1. CrMo7 (P4/mmm): r²SCAN density of electronic states g(E) within roughly 0.2 eV on either side of the Fermi level 0.545 states/eV per atom
2. Sn3P4 (P-43m), -0.8% biaxial strain in the (111) plane: HSE a-axis length 5.568 angstrom, density ρ 4.617 g/cm3, average distance from each atom to its closest neighbor 2.527 angstrom, minimum distance from Sn to its nearest neighbors 2.525 angstrom, longest center-to-vertex distance in the Sn coordination polyhedron 2.536 angstrom, out-of-plane strain normal to (111) 0.312 %